{"compound": "surface reaction SiH3Cl_ad → SiH3_ad + Cl_ad on Si-terminated WSi2(112) (tetragonal phase) in the presence of 12.9 coadsorbed O per nm²", "system": "A = 1.24 nm²", "method": "optB88-vdW//rev-vdW-DF2", "remark": "the same calculation in rev-vdW-DF2 missed its lab check on clean surfaces' barriers; the surface itself rearranges; may include a further rebuilding of the surface", "Ea,rev (from separately adsorbed products) [eV]": 2.10, "transition-state energy referenced to the vapour-phase reactant [eV]": 1.00}
{"compound": "decomposition of CHC* to C2* + H* on Ru/Si-terminated RuSi(110) in the CsCl structure type, preloaded with 14.4 Si/nm²", "system": "A = 0.97 nm²", "method": "rev-vdW-DF2", "remark": "this method missed its lab check on clean surfaces' barriers; the surface itself rearranges; the barrier may be too high, as the path starts above the reactants' lowest state", "Ea,rev (from separately adsorbed products) [eV]": 1.32}
{"compound": "elementary step SiH2Cl2* → SiHCl2* + H* on the Ni/Si-terminated NiSi(111) surface precovered by 1.9 Me-amd nm⁻²", "system": "1.54 nm² cell, Me-amd: N,N'-dimethylacetamidinate", "method": "rev-vdW-DF2", "remark": "this method missed its lab check on clean surfaces' barriers; the layer rearranges into a higher form than its reference, and a lower one may exist; the barrier may be too high, as the path starts above the reactants' lowest state; the search may have missed a lower arrangement of the layer; the saddle is mainly another motion than the bond's breaking", "Ea,rev (from separately adsorbed products) [eV]": 1.59}
{"compound": "N2O* dissociation into N2* + O* on the Ir(111) surface at an acac coverage of 3.1 nm⁻²", "system": "1.61 nm² cell, acac: acetylacetonate", "method": "optB88-vdW//rev-vdW-DF2", "remark": "the same calculation in rev-vdW-DF2 missed its lab check on clean surfaces' barriers; the layer rearranges into a lower form than its reference; the layer has a lower arrangement that the search missed; the search may have missed a lower arrangement of the layer", "Ea,rev (from separately adsorbed products) [eV]": 1.66}